Crystal  Space group  Theory  Remark  Mixing enthalpy with respect to I4mm InSnBi and I4mm InGeBi [meV atom⁻¹]
In4SnGe3Bi4  Cm  PBEsol  doubtful: the cell and its end members may not have kept one structure  5.184